r²SCAN gives Li2EuGeO2S2 [C2] an electron effective mass along an axis tilted 21 degrees from [101] of 0.45 mₑ, a conduction-band effective mass along b of 0.83 mₑ and an electron effective mass along an axis tilted 9 degrees from [10−1] of 2.5 mₑ.

r²SCAN gives L12 Fe3Pt [Pm-3m] a PDOS(EF) of iron 3d orbitals per eV per atom of Fe of 1.00 and a PDOS(EF) of platinum 5d orbitals per eV per atom of Pt of 0.25.